When the Nb-Au compound NbAu2 in P6/mmm, hexagonal (-3% (11-20) biaxial strain) is calculated with PET-MAD-S 1.6 (machine-learned potential), the energy relative to the unstrained cell is 30.37 meV/atom and the mean in-plane stress, positive in tension is -10.36 GPa. When Ce2Se2BrCl in P-4m2 (+2% uniaxial strain along [001]) is calculated with PET-OMat-S (machine-learned potential), the energy relative to the unstrained cell is 3.030 meV/atom and the uniaxial stress, positive in tension is 1.841 GPa. When the Co-Rh-Ni-Al compound Co2RhNi2Al5 in Amm2, orthorhombic (+1% (010) biaxial strain) is calculated with PET-OMat-S (machine-learned potential), the energy relative to the unstrained cell is 2.498 meV/atom and the mean in-plane stress, positive in tension is 3.202 GPa. When Pb4CdTe5 (lead cadmium telluride) in I4/mmm, tetragonal (biaxially strained by +2% in the (001) plane, cell otherwise fixed) is calculated with GFN1-xTB (tight binding), the energy relative to the unstrained cell is 17.86 meV/atom and the mean in-plane stress, positive in tension is 4.444 GPa. When InAl3As3P in Amm2 (+1.5% shear strain between [100] and [001]) is calculated with GFN1-xTB (tight binding) (remark: doubtful: the cells may differ in a second way, such as a distortion that only some of them made, so their differences needn't come from the stated change), the energy relative to the unstrained cell is -5.223 meV/atom and the shear stress is -0.283 GPa. When Ba2LaRuO6 in R-3 (+3% uniaxial strain along [0001]) is calculated with MACE-MPA-0+D3(BJ) (machine-learned potential), the energy relative to the unstrained cell is 4.061 meV/atom and the uniaxial stress, positive in tension is 2.542 GPa. When Hf2MoCo6Al3 in P4/mmm (+3.6% biaxial strain in the (001) plane) is calculated with DFT (PBEsol) (remark: doubtful), the energy relative to the unstrained cell is 26.42 meV/atom. When Cr2C (chromium carbide) in Fddd, orthorhombic (-1.5% (001) biaxial strain) is calculated with MACE-MPA-0 (machine-learned potential), the energy relative to the unstrained cell is 9.244 meV/atom and the mean in-plane stress, positive in tension is -11.80 GPa. We ran PET-OMat-S (machine-learned potential) on the Y-Zr-Rh compound Y2Zr2Rh3 in R-3m, rhombohedral (-0.5% (0001) biaxial strain) and found that its energy relative to the unstrained cell is 0.477 meV/atom and its mean in-plane stress, positive in tension is -0.712 GPa. When ordered InTe0.5Se0.5 in Fmmm, orthorhombic (-2.25% (010) biaxial strain) is calculated with MACE-MPA-0 (machine-learned potential), the energy relative to the unstrained cell is 5.932 meV/atom and the mean in-plane stress, positive in tension is -1.362 GPa. When the Au-Ag-Cu-Al compound Au4AgCuAl2 in R-3m, rhombohedral (+6.75% [11-20]/[1-100] shear strain) is calculated with MACE-MPA-0 (machine-learned potential), the energy relative to the unstrained cell is 6.708 meV/atom and the shear stress is 1.946 GPa. When Y2ScAlO6 in R-3 (+0.8% uniaxial strain along [0001]) is calculated with DFT-LDA, the energy relative to the unstrained cell is 0.547 meV/atom and the uniaxial stress, positive in tension is 1.981 GPa.